First-principles data

[transition-state theory on rev-vdW-DF2//r²SCAN+rVV10] amorphous SiO2 with 4.1 OH per 100 Å² of surface, reaction Ru(tmm)(CO)3 → Ru(tmm)(CO)2* + CO (Ru(tmm)(CO)3 = tricarbonyl(trimethylenemethane)ruthenium) at a full inhibitor layer of (3-aminopropyl)triethoxysilane (bound by APTES + H* → SiC7H18NO2* + C2H6O; 1.4 per nm²), less one molecule per cell,, cell footprint 1.45 nm², gas pressure set to 10 Pa (remark: not checked against measurements; one patch of a glass that a learned potential made; the slab has a lower form; with estimated vibrations): log10 of the rate constant of the reaction from the adsorbed state in s⁻¹ (250 °C) = -4.6
[transition-state theory on rev-vdW-DF2//r²SCAN+rVV10] amorphous Al2O3 with 7.2 OH per nm², reaction O-H* + Mo(NtBu)2(NMe2)2 → O-Mo(NtBu)2(NMe2)* + HNMe2 (Mo(NtBu)2(NMe2)2 = bis(tert-butylimido)bis(dimethylamido)molybdenum) at a full inhibitor layer of aniline (bound by aniline + OH* → C6H6N* + H2O; 4.5 per nm²), less one molecule per cell,, 1.11 nm² cell, gas at 10 Pa (remark: not checked against measurements; crowded by its periodic images; from a constrained structure, not a true saddle; one patch of a glass that a learned potential made; the slab has a lower form; with estimated vibrations): log10 of the rate constant of the reaction from the adsorbed state in s⁻¹ (250 °C) = -50.0
[transition-state theory on optB88-vdW//r²SCAN+rVV10] disordered RuO2 layer on Ru(0001), with 3.8 OH per nm² (a model of ruthenium's native oxide), reaction RuO4 → RuO3* + O*, 1.57 nm² cell, gas at 10 Pa (remark: r2SCAN+rVV10 missed its lab check on sticking probabilities; a structure isn't fully relaxed; includes a rearrangement of the surface; its electronic state is in doubt; one patch of a glass that a learned potential made; with estimated vibrations): log10 of the rate constant of the reaction from the adsorbed state in s⁻¹ (250 °C) = 7.7
[transition-state theory on optB88-vdW//r²SCAN+rVV10] amorphous HfO2 with 6.7 OH per nm², reaction HfCl4 → HfCl3* + Cl* at a full inhibitor layer of benzenethiol (bound by PhSH + OH* → C6H5S* + H2O; 4.2 per nm²), 1.19 nm² cell, gas at 10 Pa (remark: not checked against measurements; one patch of a glass that a learned potential made; with estimated vibrations): log10 of the rate constant of the reaction from the adsorbed state in s⁻¹ (250 °C) = 3.3
[transition-state theory on ωB97M-V//r²SCAN+rVV10] H-passivated Si(100)-2×1 with each dimer atom bonded to one H, reaction Si-H* + PH2(tBu) → Si-PH(tBu)* + H2 (PH2(tBu) = (tert-butyl)phosphine), cell footprint 1.18 nm², gas pressure set to 10 Pa (remark: r2SCAN+rVV10 missed its lab check on sticking probabilities; with estimated vibrations): log10 of the rate constant of the reaction from the adsorbed state in s⁻¹ (250 °C) = -9.3
[transition-state theory on HSE06-D3(BJ)//r²SCAN+rVV10] amorphous MoO3 slab with a surface OH density of 4.1 per nm², modeling the native oxide on molybdenum, reaction Ru(EtCp)2 → C14H17Ru* + H* (by C-H scission; Ru(EtCp)2 = bis(ethylcyclopentadienyl)ruthenium), cell footprint 1.46 nm², gas pressure set to 10 Pa (remark: r2SCAN+rVV10 missed its lab check on sticking probabilities; a lower path may exist; an electron probably moves on adsorption; its electronic state is in doubt; one patch of a glass that a learned potential made; the adsorbed molecule is an ion; with estimated vibrations): log10 of the rate constant of the reaction from the adsorbed state in s⁻¹ (250 °C) = -3.2
[transition-state theory on optB88-vdW//r²SCAN+rVV10] amorphous TiO2 with 4.1 OH per 100 Å² of surface, reaction O-H* + Hf(NMe2)4 → O-Hf(NMe2)3* + HNMe2 (Hf(NMe2)4 = tetrakis(dimethylamido)hafnium) at a full inhibitor layer of butanethiol (bound by BuSH + OH* → C4H9S* + H2O; 2.7 per nm²), cell footprint 1.46 nm², gas pressure set to 10 Pa (remark: not checked against measurements; a lower path may exist; a surface atom is drawn up, over an unknown barrier; from a constrained structure, not a true saddle; one patch of a glass that a learned potential made; the top may be a constrained point on the way into the layer; with estimated vibrations): log10 of the rate constant of the reaction from the adsorbed state in s⁻¹ (250 °C) = 1.5
[transition-state theory on optB88-vdW//r²SCAN+rVV10] Si0.5Ge0.5(100)-(2×1) slab with one Cl adsorbed on each atom of the surface dimers, reaction GeH4 → GeH3* + H*, cell footprint 1.22 nm², gas pressure set to 10 Pa (remark: r2SCAN+rVV10 missed its lab check on sticking probabilities; one random arrangement of the alloy; with estimated vibrations): log10 of the rate constant of the reaction from the adsorbed state in s⁻¹ (250 °C) = -4.6